Computed values

clean Ge(001)-2x1, reaction GeH3Cl(g) → GeH3* + Cl* (dissociative adsorption; the two halves go to facing atoms of two dimer rows) at whichever two nearby dimer atoms give the lowest path (bare Ge and bare Ge), periodic surface cell, 2.56 nm²; rev-vdW-DF2//r2SCAN+rVV10 (remark: not checked against measurements); ΔE$_{ads}$ before reaction (negative if bound) -0.48 eV; E(product) − E(separated reactants) -1.31 eV; ΔE$_{rxn}$ from the separated reactants to the product, at the most favourable site found -1.58 eV
reaction ScBr$_3$(g) + SiHCl$_3$(g) → Sc(SiCl$_3$)Br$_2$(g) + HBr(g); PW6B95-D3(BJ)//ωB97X-D3(BJ) (remark: not checked against measurements; an atom bridges the metal and another atom in the product); H(products) − H(reactants) at 298 K 141.0 kJ/mol
OH-terminated α-Al$_2$O$_3$(0001) with 15.3 bridging OH nm⁻², band of the O-H stretch of hydrogen-bonded OH bonded to two Al (one mode per cell) at the reacting site after the step O-H* + HfCl4 → O-HfCl3* + HCl, supercell cross-section 1.4 nm²; GGA-PBEsol (remark: not checked against measurements; the product may have lower forms; rough, from few k-points); infrared band strength per cell, summed over the two in-plane axes 260 km/mol
hydroxylated (0001) slab of hexagonal La$_2$O$_3$ (OH coverage: 10.0 nm⁻²), surface O atom (bonded to 2 La, and to Ta of the adsorbate; level with the adsorbate-free surface's top heavy atom) beside the adsorbed product of the step O-H* + O-Ta(NMe2)4* → (O)2Ta(NMe2)3* + HNMe2 (earlier: Ta(NMe2)5 binds at O-H and loses NMe2 as HNMe2), surface coverage 0.83 nm⁻²; r2SCAN on r2SCAN+rVV10 geometries (remark: one of several forms of this termination; the surface is metastable, as it has a lower form; the product may have lower forms; a little less sure, as it converged slowly); QTAIM charge of O in the presence of the core hole, including the hole's charge -0.77 e
cubic scandium oxide (Ia-3, no. 206), vacant oxygen site paired with aluminum substituting for scandium, most favourable atomic arrangement for each defect charge; HSE (remark: not checked against measurements); (+/0) CTL above the VBM 4.40 eV; pressure derivative of the (+1/0) level position above the valence-band maximum -3 meV/GPa; d[E$_C$ − ε(+1/0)]/dP 11 meV/GPa
clean cobalt (0001) surface, reaction ZnEt* → Zn* + Et* (further dissociation; following ZnEt2 → ZnEt* + Et*; the grafted Zn is bonded to three Co of the surface), periodic surface cell, 0.84 nm²; r2SCAN+rVV10; zero-point energy correction to the activation energy -0.06 eV; zero-point vibrational contribution to the energy of reaction -0.04 eV
O vacancy in the interfacial region between an amorphous Al$_2$O$_3$ film and the ZnO(11-20) substrate, ZnO side of interface 2, depth 5.6 Å, 4 Zn first neighbours; HSE (remark: one site in one model; a metastable level; this method missed its lab check); (+1/0) charge transition level above the VBM of amorphous Al$_2$O$_3$ 1.94 eV; conduction band minimum of amorphous Al$_2$O$_3$ minus the (+1/0) charge transition level 3.50 eV
reaction Al(CH$_3$)$_3$* → Al(CH$_3$)$_2$* + CH$_3$* on Al-terminated Al$_3$Ta(110) precovered with 8.6 CH$_3$O per nm², cell cross-section 1.4 nm^2; harmonic transition-state theory on rev-vdW-DF2 (remark: this method missed its lab check on clean surfaces' barriers; the layer has a lower arrangement that the search missed; the saddle has no imaginary mode on a rigid slab; the surface itself rearranges; the layer rearranges into a higher form than its reference, and a lower one may exist; getting through the layer probably has a higher barrier); log10 of the probability of reaction per impinging gas molecule at 300 °C, provided the layer does not block it -23.8